Calculated properties

Calculations on the gas-phase ligand exchange SiHF3 + BH3 → SiH2F2 + BH2F with ωB97M-V//ωB97X-D3(BJ) (remark: not checked against measurements) yield an activation enthalpy ΔH‡ at 298 K for the singlet pathway from isolated reactants of 55.5 kJ/mol.

With r2SCAN-D4//ωB97X-D3(BJ), we obtain for the vapor-phase ligand metathesis of TaBr₅ with GeH₄ giving TaHBr₄ and GeH₃Br (remark: not checked against measurements) an activation enthalpy ΔH‡ at 298 K for the singlet pathway from isolated reactants of 83.7 kJ/mol.

Calculations on the vapor-phase ligand metathesis of GaF₃ with SiCl(CH₃)₃ giving GaClF₂ and SiF(CH₃)₃ with PW6B95-D3(BJ)//ωB97X-D3(BJ) (remark: not checked against measurements) yield an activation enthalpy ΔH‡ at 298 K for the singlet pathway from isolated reactants of -33.8 kJ/mol.

With ωB97M-V//ωB97X-D3(BJ), we obtain for the protolysis reaction RuF₅(g) + (CH₃)₂NNH₂(g) → Ru(CH₃N(CH₃)NH)F₄(g) + HF(g) (remark: this method missed its lab check on activation energies) an enthalpy barrier at 298 K with respect to the free reactants on the doublet potential energy surface of -156.1 kJ/mol.

Calculations on the gas-phase ligand exchange SiH(N(CH3)2)3 + AlCl3 → SiCl(N(CH3)2)3 + AlHCl2 with PBE0-D3(BJ)//ωB97X-D3(BJ) (remark: not checked against measurements; the saddle lies below the separated products) yield an activation enthalpy ΔH‡ at 298 K for the singlet pathway from isolated reactants of 9.3 kJ/mol.

Calculations on the gas-phase formation of Ti(SiCl₃)(CH₃)Cl₂ and HCl from Ti(CH₃)Cl₃ and SiHCl₃ by silylation with r2SCAN-D4//ωB97X-D3(BJ) (remark: not checked against measurements; the saddle lies below the separated products) yield an activation enthalpy ΔH‡ at 298 K for the singlet pathway from isolated reactants of 181.6 kJ/mol.

With PBE0-D3(BJ)//ωB97X-D3(BJ), we obtain for the gas-phase abstraction V(N(CH3)2)4 + H → V(CH3NCH2)(N(CH3)2)3 + H2 (remark: the same calculation in ωB97M-V missed its lab check on activation energies) a transition-state enthalpy relative to the separated reactants at 298 K for the triplet pathway of -6.8 kJ/mol.

Calculations on the reaction of SiF₄ with CH₃CH₂OH to form SiF₃OCH₂CH₃ and HF in the gas phase with ωB97M-V//ωB97X-D3(BJ) (remark: this method missed its lab check on activation energies) yield an activation enthalpy ΔH‡ at 298 K for the singlet pathway from isolated reactants of 67.9 kJ/mol.

With PW6B95-D3(BJ)//ωB97X-D3(BJ), we obtain for the reaction of MoO₂BrF with HF to form MoO₂F₂ and HBr in the gas phase (remark: the same calculation in ωB97M-V missed its lab check on activation energies) an activation enthalpy ΔH‡ at 298 K for the singlet pathway from isolated reactants of 46.4 kJ/mol.

Calculations on the bimolecular gas-phase abstraction step CH₃ + Hf(CH₃O)₄ → CH₄ + Hf(CH₃O)₃(HCHO) with PBE0-D3(BJ)//ωB97X-D3(BJ) (remark: the same calculation in ωB97M-V missed its lab check on activation energies) yield an enthalpy barrier at 298 K with respect to the free reactants on the doublet potential energy surface of 24.0 kJ/mol.

With PBE0-D3(BJ)//ωB97X-D3(BJ), we obtain for the reaction of RuOF₄ with HI to form RuOF₃I and HF in the gas phase (remark: the same calculation in ωB97M-V missed its lab check on activation energies; part of the path wasn't followed, so the barrier may be higher) an activation enthalpy ΔH‡ at 298 K for the singlet pathway from isolated reactants of 37.0 kJ/mol.

Calculations on the reaction of WBr₅ with HCOOH to form W(HCOO)Br₄ and HBr in the gas phase with PW6B95-D3(BJ)//ωB97X-D3(BJ) (remark: the same calculation in ωB97M-V missed its lab check on activation energies; strong spin-orbit coupling is left out) yield an enthalpy barrier at 298 K with respect to the free reactants on the doublet potential energy surface of 11.2 kJ/mol.

Calculations on the gas-phase protolysis SiH(CH3)3 + CH3C(O)OH → Si(CH3)3(OC(CH3)(O)) + H2 with CCSD(T)//ωB97X-D3(BJ) (remark: the same calculation in ωB97M-V missed its lab check on activation energies) yield an activation enthalpy ΔH‡ at 298 K for the singlet pathway from isolated reactants of 115.2 kJ/mol.

Calculations on the bimolecular gas-phase abstraction step CH₃ + Nb(CH₃)₃Cl₂ → CH₃Cl + Nb(CH₃)₃Cl with PBE0-D3(BJ)//ωB97X-D3(BJ) (remark: the same calculation in ωB97M-V missed its lab check on activation energies) yield an enthalpy barrier at 298 K with respect to the free reactants on the doublet potential energy surface of 45.9 kJ/mol.

Calculations on the reaction of Ti(CH₃)Cl₃ with N₂H₄ to form Ti(NH₂NH)(CH₃)Cl₂ and HCl in the gas phase with ωB97M-V//ωB97X-D3(BJ) (remark: this method missed its lab check on activation energies; the saddle lies below the separated products) yield an activation enthalpy ΔH‡ at 298 K for the singlet pathway from isolated reactants of 4.7 kJ/mol.

Calculations on the gas-phase protolysis MoO2(acac)2 + CH3OH → MoO2(CH3O)(acac) + Hacac (Hacac: acetylacetone (enol), acac: acetylacetonate) with ωB97M-V//ωB97X-D3(BJ) (remark: this method missed its lab check on activation energies; the saddle lies below the separated products) yield an activation enthalpy ΔH‡ at 298 K for the singlet pathway from isolated reactants of -15.7 kJ/mol.

Calculations on the reaction of Ta(CH₃O)₂(OH)₃ with H₂O to form Ta(CH₃O)(OH)₄ and CH₃OH in the gas phase with PW6B95-D3(BJ)//ωB97X-D3(BJ) (remark: the same calculation in ωB97M-V missed its lab check on activation energies; the saddle lies below the separated products) yield an activation enthalpy ΔH‡ at 298 K for the singlet pathway from isolated reactants of -2.2 kJ/mol.

With PW6B95-D3(BJ)//ωB97X-D3(BJ), we obtain for the vapor-phase ligand metathesis of Al(CH₃)₂Cl with SiH₂I₂ giving Al(CH₃)₂I and SiH₂ClI (remark: not checked against measurements) an activation enthalpy ΔH‡ at 298 K for the singlet pathway from isolated reactants of 31.9 kJ/mol.

With ωB97M-V//ωB97X-D3(BJ), we obtain for the gas-phase protolysis Ir(CH2CHCHCH2)Cp + HI → Ir(CH2CHCHCH2)I + CpH (remark: this method missed its lab check on activation energies) an activation enthalpy ΔH‡ at 298 K for the singlet pathway from isolated reactants of 102.7 kJ/mol.

Calculations on the gas-phase formation of Mo(SiHCl₂)I₃ and HI from MoI₄ and SiH₂Cl₂ by silylation with r2SCAN-D4//ωB97X-D3(BJ) (ωB97X-V for some structures) (remark: not checked against measurements) yield a transition-state enthalpy relative to the separated reactants at 298 K for the triplet pathway of 102.8 kJ/mol.

Calculations on the reaction of Ga(CH₃)(OH)₂ with H₂O to form Ga(OH)₃ and CH₄ in the gas phase with ωB97M-V//ωB97X-D3(BJ) (remark: this method missed its lab check on activation energies) yield an activation enthalpy ΔH‡ at 298 K for the singlet pathway from isolated reactants of 70.6 kJ/mol.

With PW6B95-D3(BJ)//ωB97X-D3(BJ), we obtain for the gas-phase silylation Rh(MeCp)(chd) + SiH4 → Rh(SiH3)(chd) + MeCpH (MeCpH: 1-methylcyclopentadiene, chd: 1,3-cyclohexadiene) (remark: not checked against measurements; the saddle lies below the separated products; part of the path wasn't followed, so the barrier may be higher; a far lower saddle may exist) an activation enthalpy ΔH‡ at 298 K for the singlet pathway from isolated reactants of 123.8 kJ/mol.

With PBE0-D3(BJ)//ωB97X-D3(BJ), we obtain for the reaction of TiBr₃I with HI to form TiBr₂I₂ and HBr in the gas phase (remark: the same calculation in ωB97M-V missed its lab check on activation energies) an activation enthalpy ΔH‡ at 298 K for the singlet pathway from isolated reactants of 46.3 kJ/mol.

Calculations on the gas-phase reaction Hf(MeCp)2(CH3)2 + cyclo[OSiH2OSiH2] → Hf(OSiH2OSiH2(cyclo[C(CH3)CHCHCHCH]))(MeCp)(CH3)2 (second reactant: a molecular model of a siloxane ring of two Si; surface modeled: silica) with r2SCAN-D4//ωB97X-D3(BJ) (remark: not checked against measurements; part of the path wasn't followed, so the barrier may be higher) yield an activation enthalpy ΔH‡ at 298 K for the singlet pathway from isolated reactants of 71.0 kJ/mol.

Calculations on the gas-phase insertion TaH3Cp2 + SiCl2 → TaH2(SiHCl2)Cp2 with PW6B95-D3(BJ)//ωB97X-D3(BJ) (remark: the same calculation in ωB97M-V missed its lab check on activation energies) yield an activation enthalpy ΔH‡ at 298 K for the singlet pathway from isolated reactants of -65.6 kJ/mol.

With PW6B95-D3(BJ)//ωB97X-D3(BJ), we obtain for the gas-phase protolysis TaH2(CH3)Cl2 + H2 → TaH3Cl2 + CH4 (remark: the same calculation in ωB97M-V missed its lab check on activation energies) an activation enthalpy ΔH‡ at 298 K for the singlet pathway from isolated reactants of 69.6 kJ/mol.

Calculations on the reaction of GeH₄ with HBr to form GeH₃Br and H₂ in the gas phase with r2SCAN-D4//ωB97X-D3(BJ) (remark: the same calculation in ωB97M-V missed its lab check on activation energies) yield an activation enthalpy ΔH‡ at 298 K for the singlet pathway from isolated reactants of 144.0 kJ/mol.

With r2SCAN-D4//ωB97X-D3(BJ), we obtain for the reaction of B(CH₃)₂(OCH₃) with CH₃OH to form B(CH₃)(OCH₃)₂ and CH₄ in the gas phase (remark: the same calculation in ωB97M-V missed its lab check on activation energies) an activation enthalpy ΔH‡ at 298 K for the singlet pathway from isolated reactants of 99.3 kJ/mol.

With r2SCAN-D4//ωB97X-D3(BJ), we obtain for the gas-phase protolysis Al(CH3)2F + HF → Al(CH3)F2 + CH4 (remark: the same calculation in ωB97M-V missed its lab check on activation energies) an activation enthalpy ΔH‡ at 298 K for the singlet pathway from isolated reactants of -40.5 kJ/mol.

Calculations on the gas-phase oxidative addition Rh(EtCp) + HF → RhH(EtCp)F with r2SCAN-D4//ωB97X-D3(BJ) (remark: the same calculation in ωB97M-V missed its lab check on activation energies) yield a transition-state enthalpy relative to the separated reactants at 298 K for the triplet pathway of -12.0 kJ/mol.

Calculations on the gas-phase abstraction GaF3 + SiCl3 → GaF2 + SiCl3F with PBE0-D3(BJ)//ωB97X-D3(BJ) (remark: the same calculation in ωB97M-V missed its lab check on activation energies) yield an enthalpy barrier at 298 K with respect to the free reactants on the doublet potential energy surface of -29.9 kJ/mol.

Calculations on the protolysis reaction Ga(CH₃)₃(g) + CH₃C(O)OH(g) → Ga(CH₃C(O)O)(CH₃)₂(g) + CH₄(g) with ωB97M-V//ωB97X-D3(BJ) (remark: this method missed its lab check on activation energies) yield an activation enthalpy ΔH‡ at 298 K for the singlet pathway from isolated reactants of -30.6 kJ/mol.